Computed values

Q: What does Boltzmann equation in r²SCAN+U give for monoclinic perovskite bismuth manganite (C2/c)?
A: The proportion of κ_lat carried by intermode tunnelling at 300 K calculated with r2SCAN+U is 20.76 % and the mean relative phonon linewidth at 300 K (r2SCAN+U) is 3.5 %.

Task: estimate the Boltzmann equation in r²SCAN+U result for NbV2O6 (P1).
Answer: proportion of κ_lat carried by intermode tunnelling at 300 K calculated with r2SCAN+U 3.57 % and mean relative phonon linewidth at 300 K (r2SCAN+U) 1.7 %

Q: What does Boltzmann equation in r²SCAN+U give for nickel(II) orthosilicate (Ni2SiO4) (Pnma)?
A: The proportion of κ_lat carried by intermode tunnelling at 300 K calculated with r2SCAN+U is 3.04 % and the mean relative phonon linewidth at 300 K (r2SCAN+U) is 1.3 %.

Q: What does Boltzmann equation in r²SCAN+U give for Al2 Mo1 O6 (P42/mnm)?
A: The proportion of κ_lat carried by intermode tunnelling at 300 K calculated with r2SCAN+U is 5.61 %, the lattice thermal conductivity anisotropy κ_max/κ_min at 300 K (r2SCAN+U, BTE) is 1.17, the lattice thermal conductivity along the least conductive direction at 300 K (BTE, r2SCAN+U) is 11.45 W m-1 K-1, the mean relative phonon linewidth at 300 K (r2SCAN+U) is 1.9 % and the Tr(κph)/3 at 300 K from the phonon Boltzmann equation at the r2SCAN+U level is 12.77 W m-1 K-1.